When B3N2P (Cm) (+2.4% uniaxial strain along [010]) is calculated with PBEsol, the maximum distance from B to its first-shell neighbors is 1.694 Å and the avg. transverse strain εT is -0.272 %.

When CuLi₃B₄C₄ (P2/m) (-1.5% uniaxial deformation along [001]) is calculated with PBE, the maximum distance from B to its first-shell neighbors is 1.600 Å and the avg. transverse strain εT is 0.247 %.

When CrB-type NiB is calculated with PBEsol, the maximum distance from B to its first-shell neighbors is 1.788 Å.

When AlB3N4 (C2/m) (at 6 GPa) is calculated with r²SCAN+D3(BJ), the maximum distance from B to its first-shell neighbors is 1.516 Å and the ΔV/V0 is -11.88 %.

When V₃B₄ (Immm) (under biaxial strain of +1.6% in the (001) plane) is calculated with PBEsol, the maximum distance from B to its first-shell neighbors is 1.769 Å and the ε⊥ (normal to the (001) plane) is -0.572 %.

We ran PBEsol on AlBN₂ (Cm) (under biaxial strain of -0.8% in the (100) plane) and found that its maximum distance from B to its first-shell neighbors is 1.500 Å and its ε⊥ (normal to the (100) plane) is 0.683 %.

When Fe₃CoB₄ (Pm) (under biaxial strain of -2.4% in the (010) plane) is calculated with PBE, the maximum distance from B to its first-shell neighbors is 1.831 Å and the ε⊥ (normal to the (010) plane) is 2.720 %.

We ran rev-vdW-DF2 on AlB2N3 (Fmm2) (at 0.5 GPa) and found that its maximum distance from B to its first-shell neighbors is 1.515 Å and its ΔV/V0 is -1.750 %.

When Ni₅Co₃B₄ (Amm2) (under biaxial strain of -2% in the (001) plane) is calculated with PBE, the maximum distance from B to its first-shell neighbors is 2.205 Å and the ε⊥ (normal to the (001) plane) is 1.759 %.

We ran r²SCAN on Ga₂BP₃ (Imm2) and found that its maximum distance from B to its first-shell neighbors is 2.107 Å.

We ran PBE on Ni₂CoFeB₄ (Pm) (-2.4% uniaxial deformation along [100]) and found that its maximum distance from B to its first-shell neighbors is 1.812 Å and its avg. transverse strain εT is 0.806 %.

We ran PBE on CoFeB₂ (P2₁/m) (-1.5% uniaxial deformation along [010]) and found that its maximum distance from B to its first-shell neighbors is 1.802 Å and its avg. transverse strain εT is 0.561 %.